DFT results

bismuth telluride (space group Fddd, no. 70), temperature: 600, bands: hse06 by Boltzmann transport at a constant relaxation time (r2SCAN's bands fitted to HSE06's, with spin-orbit coupling) => Seebeck coefficient S at 600 K and zero doping -302 μV/K
Zr₅N₆ (zirconium nitride) (space group C2/m, no. 12) by r2SCAN, from the optical spectrum => plasma frequency of the Drude term 4.51 eV
BiInS₂ (bismuth indium sulfide) (space group P2₁/m, no. 11) by optB86b-vdW => E_f -0.5 eV per atom
FeSbO₃ (space group Cmc2₁, no. 36) by r2SCAN+U => volume 14 A^3/atom
dysprosium aluminate perovskite by HSE06 (remark: 4f levels left out) => theoretical VBM–CBM gap 7.5 eV
AlSi4C4N (space group Cmc21) by HSE06 => theoretical VBM–CBM gap 3.4 eV
GaRuO₄ (gallium ruthenium oxide) (space group P2₁/c, no. 14) by r2SCAN, at 300 K with vibrations => vibrationally corrected r²SCAN volume at room temperature 10.43 A^3/atom
bismuth arsenide (space group Pnma, no. 62) by r2SCAN => modulus of rigidity (G) 21 GPa, Young's modulus E 51 GPa
Be2Nb2O7 (space group C2) by HSE06 => E_f -2.6 eV per atom
ZrSnO3 (space group R-3) by a learned potential, on a structure that the potential relaxed and DFT didn't => mean atomic volume of the structure optimised with a machine-learned potential and not with DFT 17.28 A^3/atom, MLFF formation energy E_form of the MLFF-optimised structure without DFT re-optimisation -2.733 eV per atom, energy relative to competing phases from a machine-learning potential, on a geometry optimized with the potential but not with DFT 152 meV per atom
Fe-Ir compound FeIr₇ (space group Fm3̄m, no. 225) by r2SCAN => theoretical VBM–CBM gap 0.0 eV
Nb3Mo4 (space group R-3m) by r2SCAN => bulk modulus 230 GPa
WMoTe4 (space group Cm), temperature: 600, bands: hse06, carriers: holes, doping: 19 by r2SCAN's bands fitted to HSE06's (with spin-orbit coupling) => E_g used (HSE06+SOC) 1.12 eV
Sr₃PbHf₄Ge₄O₂₀ (space group P1̄, no. 2) by r2SCAN => net spin moment 0.0 μB per atom
K-Cu-Au compound KCu₃Au₂ (space group P6/mmm, no. 191) by r2SCAN => a* minus b* in the CIE L*a*b* colour space -4.0
Lu-Fe-Co compound Lu₂FeCo₃ (space group P4₃32, no. 212) by r2SCAN, Reuss's bound at 300 K => bulk modulus in the Reuss approximation at room temperature from the r2SCAN meta-GGA 119.4 GPa